## orthorhombic ordered W0.5Mo0.5S2 in Pmma, 2D slab, N = 2 layers
DFT-PBE results
EA: 4.2 eV

## cubic ZrNi4Zn in F-43m
DFT (LDA) results
density of states within about 0.4 eV of the Fermi energy: 0.679 states/eV per atom

## BiSbTe3 in P21/m, sheet, 2 layers
PBE+D3(BJ) results
calculated energy gap: 0.5 eV

## monoclinic WTeS in C2/m
PBE+D3(BJ) results
average spacing between neighboring layers: 6.702 Å

## monoclinic ordered Sn0.1Si0.4Ge0.5 in Cm, boron substitutional on silicon (site 4 of 4), 1 in every 12 substituted
GFN1-xTB (tight binding) results
density of states within about 0.4 eV of the Fermi energy: 0.142 states/eV per atom

## monoclinic HfTaS2Se2 in Pm, neutral vacant sulfur site (next to 1 Hf and 2 Ta), 24-atom supercell, referenced to the pure elements
DFT-PBE results
remark: doubtful: it includes the strain energy of another functional's geometry
formation enthalpy: 2.9 eV

## Heusler TiRu2Al in Fm-3m, Si substituting for Al, 1 in 8
DFT-r2SCAN results
remark: doubtful
density of states within about 0.4 eV of the Fermi energy: 0.652 states/eV per atom

## hexagonal ordered Ta0.5Nb0.5C in P-6m2
PET-OMat-S (machine-learned potential) results
atomic volume: 13 Å3/atom

## NbWS2Se2, neutral antisite selenium on the sulfur sublattice (next to 1 Nb and 2 W) in a sheet, supercell of 36 atoms
DFT-PBEsol results
thickness excluding van der Waals radii: 3.401 Å
mean outward displacement of first-shell atoms from the defect site: 0.018 Å
largest displacement of a host atom: 0.062 Å

## ordered TiSi0.5Ge0.5, (010) thin film, ca. 7 Å thick, in the ordered crystal's own setting, outermost Ge sites occupied by Pt
rev-vdW-DF2 results
remark: doubtful
density of states within about 0.2 eV of the Fermi energy: 0.925 states/eV per atom

## cubic ordered Ba0.5Sr0.5Pb3 in Fm-3m
DFT-PBE results
K0: 35 GPa

## orthorhombic TiWAl3Sn in Fdd2
PBEsol+SOC results
remark: doubtful: it includes the strain energy of another functional's geometry
mixing energy relative to TiWSn4 and TiWAl4 in the Fdd2 structure: 41.64 meV atom⁻¹

## trigonal MgHg2S3 in P3m1
DFT-r2SCAN results
atomic volume: 25 Å3/atom

## rhombohedral ScGaO3 in R3c
DFT-PBE results
atomic volume: 11 Å3/atom

## In4Ga3As7 in P1, neutral As vacancy (next to 2 Ga and 2 In), 28-atom cell, from the pure elements
MACE-MPA-0 (machine-learned potential) results
formation enthalpy: 2.1 eV

## cuprite-type Ag2O(1 1 1) surface, 13.6 Å thick film
DFT-PBEsol results
calculated lowest direct band-gap energy E_dir: 0.285 eV
experimental value: bulk Ag2O (Pn-3m): band gap 1.46 eV

## In3GaO6 in R3, Zr substituting for In (site 3 of 3), 1 in 12
MACE-MPA-0 (machine-learned potential) results
ΔE_sub: -4.5 eV

## trigonal PtCuAl3 in P3m1, cobalt substitutional on copper, 1 in every 6 substituted
DFT-PBEsol results
a-axis length: 4.174 Å
c lattice constant: 5.038 Å
average nearest-neighbor distance at the 11-coordinate dopant site: 2.593 Å
ΔV_atom/V_atom: -0.982 %

## shandite Co3InSnS2, neutral antisite cobalt on the indium sublattice, 28-atom supercell, referenced to the pure elements
PET-OMat-S (machine-learned potential) results
formation enthalpy: 2.5 eV

## monoclinic Ag3In2BiO6 in C2/m
MACE-MPA-0 (machine-learned potential) results
VRH shear modulus G: 26.49 GPa
VRH-averaged elastic modulus E: 72.53 GPa
Γ-point frequency of the computational cell's topmost phonon branch: 503.9 cm⁻¹
mixing energy relative to AgInO2 and AgBiO2 in the R-3m structure: 4.358 meV atom⁻¹
Voigt-Reuss-Hill Poisson ratio ν_VRH: 0.369
speed of sound (longitudinal, polycrystalline): 4.212 km s⁻¹

## rhombohedral ordered Ga0.2Al0.8P(11-20) surface in R3m, 7.8 Å thick film
SCAN results
EA: 4.3 eV

## D022 VAl3, tantalum substitutional on vanadium, with 11.1% tantalum
DFT (LDA) results
density of states within about 0.4 eV of the Fermi energy: 0.288 states/eV per atom

## Ga2LuScO6 in Cm
PBEsol0 results
remark: doubtful: it includes the strain energy of another functional's geometry
mixing energy relative to GaLuO3 and GaScO3 in the Cm structure: -13.05 meV atom⁻¹

## tetragonal KInTe2 in I4/mcm, lead substitutional on indium, 1 in every 8 substituted
DFT-PBEsol results
a-axis length: 8.565 Å
c lattice constant: 7.300 Å
average nearest-neighbor distance at the 4-coordinate dopant site: 3.001 Å
ΔV_atom/V_atom: 0.384 %